DyIr3B2 in No. 191 / r2SCAN / distance between the nearest iridium and boron atoms: 2.21 Å / distance between nearest dysprosium atoms: 3.12 Å
Ta2Cr3B4 in No. 14 / r2SCAN / ρλ product along the least favorable axis: 17.1 ×10⁻¹⁶ Ω m²
MgTe in F-43m / r2SCAN+rVV10 shifted to the HSE06 gap / static refractive index n(0): 2.27 / high-frequency dielectric constant ε∞: 5.16 / refractive index n (λ = 589 nm): 2.41 / Abbe no.: 13 / direct absorption onset at α = 1 μm⁻¹: 3.36 eV / computed absorption threshold measured from the band-gap energy: 0.03 eV
LuTaB4 in Immm / r2SCAN / ωp: 4.52 eV / rms band velocity at the Fermi level: 8.34 ×10⁵ m/s / ρ0 × λ: 20.8 ×10⁻¹⁶ Ω m² / minimum unscreened plasma frequency: 4.42 eV / Drude plasma energy (maximum over directions): 4.62 eV / best-axis ρλ: 19.8 ×10⁻¹⁶ Ω m²
C4H5N3S in No. 2 / r2SCAN+rVV10 / sulfur electric field gradient (Vzz): -22.0 ×10²¹ V/m² / EFG asymmetry (S): 0.80 / abs(CQ) for S: 37.0 MHz / maximum sulfur nuclear quadrupole resonance (NQR) frequency: 20.4 MHz
BaGa2Te2S2 in No. 66 / r2SCAN + SOC / spin splitting of the valence band: 0.00 meV / coefficient α of the SOC-induced valence-band spin splitting: 0.00 eV Å / spin-splitting energy ΔE (CB): 0.00 meV / k-linear conduction-band spin-splitting coefficient: 0.00 eV Å
W2FeB2 in No. 71 / r2SCAN / bulk modulus K: 319 GPa
CsMgNpTe3 in No. 63 / HSE06 / computed energy gap: 1.8 eV
Rb2UTaO6 in No. 225 / r2SCAN+U / tantalum 5d occupation number per atom: 2.3 / barycentre of the filled part of the Ta 5d band referenced to the valence band edge Ev: -3.90 eV / oxygen 2p occupation number per atom: 4.8 / barycentre of the filled part of the O 2p band referenced to the valence band edge Ev: -2.53 eV
BaGa2Al2 in No. 129 / r2SCAN / second-order elastic constant C11: 97.3 GPa / second-order elastic constant C12: 30.7 GPa / second-order elastic constant C13: 34.5 GPa / second-order elastic constant C33: 105 GPa / second-order elastic constant C44: 41.1 GPa / second-order elastic constant C66: 42.5 GPa
YRu2Ga2C in No. 123 / r2SCAN / Y 4d contribution to N(EF) in states per eV per Y atom: 0.93 / Ru 4d contribution to N(EF) in states per eV per Ru atom: 0.58 / Ga 4s contribution to N(EF) in states per eV per Ga atom: 0.036 / Ga 4p contribution to N(EF) in states per eV per Ga atom: 0.28 / C 2p contribution to N(EF) in states per eV per C atom: 0.23
LaAu2GaAl4 in No. 129 / r2SCAN / avg. Im ε_inter for λ from 800 to 2500 nm: 30
AlSiPS in No. 156 / r2SCAN+rVV10 / second-order elastic constant C11: 148 GPa / second-order elastic constant C12: 32.8 GPa / second-order elastic constant C13: 10.8 GPa / second-order elastic constant C33: 29.3 GPa / second-order elastic constant C44: 7.1 GPa / second-order elastic constant C14: -4.3 GPa
Ag3CuS2 in No. 88 / r2SCAN / ab-plane hole mass: 1.2 m_e / hole mass parallel to the c-axis: 1.5 m_e
Ni5In in No. 65 / r2SCAN / saturation magnetisation μ_0M_s: 0.40 T / spin polarization at the Fermi level: -64 %
NbPdPt6 in No. 69 / r2SCAN / Im ε_inter at ħω = 3 eV: 19 / Im ε_inter at ħω = 5 eV: 6.9